Calculations on AcHBrCl [R3m] with r2SCAN+rVV10 yield a magnitude of the Cl quadrupole coupling constant of 1.32 MHz and a highest Cl NQR frequency of 0.660 MHz. Calculations on CuZnSb<sub>2</sub> [Amm2, #38] with r²SCAN yield a R(450 nm) of 51 %, a R(550 nm) of 62 %, a R(633 nm) of 66 % and a R(650 nm) of 65 %. With r2SCAN+rVV10, we obtain for RbCdPuTe<sub>3</sub> [Cmcm, #63] a volume magnetization μ<sub>0M</sub> of 0.27 T. With r2SCAN+U+rVV10 shifted to the HSE06 gap, we obtain for Rb3KMn2Cl8 [P-3m1] a refractive index in the long-wavelength limit of 1.59, an ion-clamped dielectric constant of 2.53, a refractive index n (λ = 589 nm) of 1.61, a Δn(λ → ∞) of 0.037, a refractive-index anisotropy at 589 nm of 0.039 and a reciprocal dispersive power of 44.